{"formula": "BiO2Yb", "sg": "R-3m", "xc": "OFR2", "average DOS within approximately ±0.2 eV of the Fermi level [states/eV per atom]": 0.284, "avg. Fermi velocity v_F [10⁵ m/s]": 5.252}
{"formula": "Zr3Pt4Sb2As2", "sg": "I-42m", "xc": "DFT-r2SCAN", "direction-averaged hole mass m_h (harmonic mean) [m_0]": 0.440}
{"formula": "Rh5Zn4Al", "sg": "P4/mmm", "xc": "DFT-PBEsol", "average DOS within approximately ±0.2 eV of the Fermi level [states/eV per atom]": 0.547, "Hill-averaged shear modulus G_H [GPa]": 92.90, "VRH Young's modulus [GPa]": 241.8, "elastic modulus C11 [GPa]": 290.8, "elastic modulus C12 [GPa]": 159.4, "elastic modulus C13 [GPa]": 160.7}
{"formula": "IrRu3Zr2", "sg": "R-3m", "case": "(0001)-plane biaxial strain: +0.75%", "xc": "DFT-r2SCAN", "V/N [Å³/atom]": 16.6}